Calculated properties

* ReTiMoS<sub>6</sub> (No. 156): HSE06+D3(BJ) (remark: doubtful: the cell isn't fully relaxed) density of states within about 0.2 eV of the Fermi level 0.256 states/eV per atom, spin polarisation near the Fermi level 24.50 %, largest spin moment on one atom 0.517 μB
* Ti<sub>2</sub>InO (No. 194): r2SCAN lowest optical phonon at the zone centre (negative if imaginary) 57.32 cm⁻¹
* TaNbW2 (Imm2): HSE06 density of states within about 0.2 eV of the Fermi level 0.602 states/eV per atom, mean Fermi velocity 6.182 10⁵ m/s
* inverse Heusler Fe<sub>2</sub>CoSi: PBEsol lowest optical phonon at the zone centre (negative if imaginary) 268.2 cm⁻¹
* La2BiO2 (I4/mmm), +3.38% shear strain between [001] and [100]: HSE06 (remark: without LO-TO splitting) highest zone-center phonon 440 cm-1
* HfPtAg (No. 107): HISS calculated band gap 0.00 eV
* Ag<sub>4</sub>Al (No. 87): PBEsol formation energy -0.07 eV/atom
* PtNi4 (I4/m): N12 magnetic moment 0.54 μB/atom
* Cu<sub>2</sub>GaAlSe<sub>4</sub> (No. 121): vdW-DF-cx (remark: without LO-TO splitting) highest zone-center phonon 362 cm-1
* WAlO4 (Cmmm), -4.5% uniaxial strain along [001], other dimensions held: HSE06 (remark: without LO-TO splitting) highest zone-center phonon 945 cm-1
* Ca<sub>2</sub>OS (No. 166): PET-OMat-S (machine-learned potential) shear modulus (Hill average) 42.48 GPa, Young's modulus (Hill average) 106.5 GPa, elastic constant C11 121.6 GPa, elastic constant C12 55.60 GPa, elastic constant C13 39.58 GPa, elastic constant C33 135.4 GPa
* BaAu2InSn (I-4m2): r2SCAN+SOC volume 26.1 Å³/atom